YPd9In2 in P4/mmm
functional: r2SCAN
plasma frequency: 3.92 eV
rms Fermi velocity: 3.74 ×10⁵ m/s
resistivity times mean free path: 14.3 ×10⁻¹⁶ Ω m²
lowest plasma frequency: 3.12 eV
highest plasma frequency: 4.26 eV
resistivity times mean free path along best axis: 12.8 ×10⁻¹⁶ Ω m²

AgAu2Al2 in P-1
functional: r2SCAN
plasma frequency: 5.48 eV
rms Fermi velocity: 9.45 ×10⁵ m/s
resistivity times mean free path: 16.7 ×10⁻¹⁶ Ω m²
lowest plasma frequency: 4.85 eV
highest plasma frequency: 6.34 eV
resistivity times mean free path along best axis: 12.8 ×10⁻¹⁶ Ω m²

La4IrPtAu2 in P2/m
functional: r2SCAN
plasma frequency: 3.76 eV
rms Fermi velocity: 5.29 ×10⁵ m/s
resistivity times mean free path: 19.7 ×10⁻¹⁶ Ω m²
lowest plasma frequency: 3.49 eV
highest plasma frequency: 4.11 eV
resistivity times mean free path along best axis: 16.7 ×10⁻¹⁶ Ω m²

ZrPt6In in P4/mmm
functional: r2SCAN
plasma frequency: 3.59 eV
rms Fermi velocity: 4.06 ×10⁵ m/s
resistivity times mean free path: 17.6 ×10⁻¹⁶ Ω m²
lowest plasma frequency: 3.48 eV
highest plasma frequency: 3.65 eV
resistivity times mean free path along best axis: 17.5 ×10⁻¹⁶ Ω m²

Sc2IrSi in P21/m
functional: r2SCAN
plasma frequency: 3.23 eV
rms Fermi velocity: 3.99 ×10⁵ m/s
resistivity times mean free path: 20.0 ×10⁻¹⁶ Ω m²
lowest plasma frequency: 2.01 eV
highest plasma frequency: 4.28 eV
resistivity times mean free path along best axis: 12.4 ×10⁻¹⁶ Ω m²

ScMg4Pt15 in P4/mmm
functional: r2SCAN
plasma frequency: 5.19 eV
rms Fermi velocity: 4.22 ×10⁵ m/s
resistivity times mean free path: 8.81 ×10⁻¹⁶ Ω m²
lowest plasma frequency: 4.25 eV
highest plasma frequency: 5.59 eV
resistivity times mean free path along best axis: 7.54 ×10⁻¹⁶ Ω m²

Ag15In4Sb in P4/mmm
functional: r2SCAN
plasma frequency: 6.71 eV
rms Fermi velocity: 10.5 ×10⁵ m/s
resistivity times mean free path: 12.0 ×10⁻¹⁶ Ω m²
lowest plasma frequency: 6.03 eV
highest plasma frequency: 7.03 eV
resistivity times mean free path along best axis: 11.1 ×10⁻¹⁶ Ω m²

LaY2Mg3 in P4/mmm
functional: r2SCAN
plasma frequency: 2.76 eV
rms Fermi velocity: 2.59 ×10⁵ m/s
resistivity times mean free path: 18.7 ×10⁻¹⁶ Ω m²
lowest plasma frequency: 2.68 eV
highest plasma frequency: 2.91 eV
resistivity times mean free path along best axis: 17.3 ×10⁻¹⁶ Ω m²

ordered CaIn0.25Ga0.75 in Pmm2
functional: r2SCAN
plasma frequency: 4.04 eV
rms Fermi velocity: 6.39 ×10⁵ m/s
resistivity times mean free path: 20.6 ×10⁻¹⁶ Ω m²
lowest plasma frequency: 1.94 eV
highest plasma frequency: 6.21 eV
resistivity times mean free path along best axis: 9.69 ×10⁻¹⁶ Ω m²

CaVGe3 in P63/mmc
functional: r2SCAN
plasma frequency: 2.11 eV
rms Fermi velocity: 2.93 ×10⁵ m/s
resistivity times mean free path: 34.9 ×10⁻¹⁶ Ω m²

Y3AgC in Pnma
functional: r2SCAN
plasma frequency: 1.82 eV
rms Fermi velocity: 2.26 ×10⁵ m/s
resistivity times mean free path: 36.4 ×10⁻¹⁶ Ω m²
lowest plasma frequency: 1.54 eV
highest plasma frequency: 2.28 eV
resistivity times mean free path along best axis: 25.6 ×10⁻¹⁶ Ω m²

TiPd5In4 in P4/mmm
functional: r2SCAN
plasma frequency: 4.66 eV
rms Fermi velocity: 5.88 ×10⁵ m/s
resistivity times mean free path: 15.0 ×10⁻¹⁶ Ω m²
lowest plasma frequency: 2.30 eV
highest plasma frequency: 5.47 eV
resistivity times mean free path along best axis: 10.9 ×10⁻¹⁶ Ω m²

Cu2AgAu in Cm
functional: r2SCAN
plasma frequency: 8.07 eV
rms Fermi velocity: 11.1 ×10⁵ m/s
resistivity times mean free path: 8.61 ×10⁻¹⁶ Ω m²
lowest plasma frequency: 7.97 eV
highest plasma frequency: 8.19 eV
resistivity times mean free path along best axis: 8.06 ×10⁻¹⁶ Ω m²

Y8BSe3S4 in R-3m
functional: r2SCAN
plasma frequency: 3.01 eV
rms Fermi velocity: 5.33 ×10⁵ m/s
resistivity times mean free path: 30.9 ×10⁻¹⁶ Ω m²
lowest plasma frequency: 2.91 eV
highest plasma frequency: 3.21 eV
resistivity times mean free path along best axis: 27.8 ×10⁻¹⁶ Ω m²

SrPdPt2Si2 in P-3m1
functional: r2SCAN
plasma frequency: 5.84 eV
rms Fermi velocity: 7.86 ×10⁵ m/s
resistivity times mean free path: 13.1 ×10⁻¹⁶ Ω m²
lowest plasma frequency: 1.42 eV
highest plasma frequency: 7.08 eV
resistivity times mean free path along best axis: 9.15 ×10⁻¹⁶ Ω m²

CoPt3 in Imm2
functional: r2SCAN
plasma frequency: 5.71 eV
rms Fermi velocity: 4.31 ×10⁵ m/s
resistivity times mean free path: 7.96 ×10⁻¹⁶ Ω m²
lowest plasma frequency: 5.14 eV
highest plasma frequency: 6.71 eV
resistivity times mean free path along best axis: 5.66 ×10⁻¹⁶ Ω m²